{"compound": "Mn4NiC2As", "space_group": "P-6m2", "system": "+0.8% biaxial strain in the (11-20) plane", "method": "r2SCAN", "remark": "doubtful", "elastic strain energy [meV atom⁻¹]": 0.933, "average of the two in-plane principal stresses (tension taken as positive) [GPa]": 1.299}
{"compound": "Ta3Ge", "space_group": "#82", "system": "under biaxial strain of +3% in the (001) plane, other dimensions fixed", "method": "PET-OMAD-S (machine-learned potential)", "elastic strain energy [meV atom⁻¹]": 39.51, "average of the two in-plane principal stresses (tension taken as positive) [GPa]": 11.65}
{"compound": "RhNi4", "space_group": "I4/mmm", "system": "+2% biaxial strain in the (001) plane", "method": "SevenNet-l3i5 (machine-learned potential)", "elastic strain energy [meV atom⁻¹]": 3.122, "average of the two in-plane principal stresses (tension taken as positive) [GPa]": 1.895}
{"compound": "HfZrPdS6", "space_group": "#1", "system": "under biaxial strain of +2% in the (010) plane, other dimensions fixed", "method": "SevenNet-l3i5+D3(BJ) (machine-learned potential)", "elastic strain energy [meV atom⁻¹]": 9.593, "average of the two in-plane principal stresses (tension taken as positive) [GPa]": 3.610}